| Formula | Method | Remark | Thermal conductivity (Allen-Feldman, 300 K) [W/(m K)] | α(300 K) [mm²/s] |
|---|---|---|---|---|
| Si0.67La0.2Al0.13O1.835 glass | r2SCAN+rVV10 | a learned potential made the glass; this method failed its lab check; its conductivities tend to be low | 0.737 | 0.401 |
| Te0.5Si0.25S0.25 glass | r2SCAN+rVV10 | a learned potential made the glass; this method failed its lab check; its conductivities tend to be low | 0.118 | 0.107 |
| Zr0.59Y0.35Ti0.06O1.825 glass | r2SCAN+rVV10 | a learned potential made the glass; this method failed its lab check; its conductivities tend to be low | 1.01 | 0.407 |
| Ta0.67Ti0.13Ge0.12Hf0.08O2.335 glass | r2SCAN+rVV10 | a learned potential made the glass; this method failed its lab check; its conductivities tend to be low | 0.703 | 0.309 |
| Al0.5Bi0.5O1.5 glass | r2SCAN+rVV10 | a learned potential made the glass; this method failed its lab check; its conductivities tend to be low | 0.593 | 0.285 |
| Si0.58Al0.24Sr0.11B0.07O1.735 glass | r2SCAN+rVV10 | a learned potential made the glass; this method failed its lab check; its conductivities tend to be low | 0.824 | 0.456 |
| Ga0.17Sb0.37Te0.4Se0.06 glass | r2SCAN+rVV10 | a learned potential made the glass; this method failed its lab check; its conductivities tend to be low | 0.143 | 0.117 |
| Ta0.93Ti0.07O2.465 glass | r2SCAN+rVV10 | a learned potential made the glass; this method failed its lab check; its conductivities tend to be low | 0.675 | 0.309 |
| As0.26Te0.33Se0.41 glass | r2SCAN+rVV10 | a learned potential made the glass; this method failed its lab check; its conductivities tend to be low | 0.137 | 0.110 |
| amorphous Ta67Ba33 oxide | r2SCAN+rVV10 | a learned potential made the glass; this method failed its lab check; its conductivities tend to be low | 0.498 | 0.251 |
| Al0.55Hf0.35Si0.1O1.725 glass | r2SCAN+rVV10 | a learned potential made the glass; this method failed its lab check; its conductivities tend to be low | 0.932 | 0.375 |
| Si0.5Al0.37Mg0.13O1.685 glass | r2SCAN+rVV10 | a learned potential made the glass; this method failed its lab check; its conductivities tend to be low | 1.04 | 0.519 |